Simulation summary

Calculations on Mg19OsS20 in No. 47 with r2SCAN+rVV10 yield a bulk modulus B_0 of 84 GPa.
With r2SCAN, we obtain for alpha-hexacelsian (BaAl2Si2O8) a bulk modulus B_0 of 89 GPa.
With r2SCAN, we obtain for ZrNbNi6 in P-6m2 a bulk modulus B_0 of 211 GPa.
With r2SCAN, we obtain for Zr3Ge in P42/n a bulk modulus B_0 of 116 GPa.
With r2SCAN, we obtain for Y2HfN3 in P-3m1 a bulk modulus B_0 of 204 GPa.
Calculations on Fe2Ge in P-3m1 with r2SCAN yield a bulk modulus B_0 of 135 GPa.
With r2SCAN, we obtain for In2Cr3O12 in No. 198 a bulk modulus B_0 of 42 GPa.
Calculations on TiNbWPb in No. 139 with r2SCAN yield a bulk modulus B_0 of 106 GPa.